Crystal	Space group	System	Functional	VBM depth below vacuum [eV]
HfGeO4	I41/amd, No. 141	(100) surface plane, 10.0 Å film	r2SCAN	7.55